Formula & Symmetry & Functional & Atomic volume [Å3/atom] \\
\hline
Co3Pd & I4/mmm & r2SCAN & 12.0 \\
ordered Cd0.75Hg0.25Se & Pmc21 & HSE06 & 29.1 \\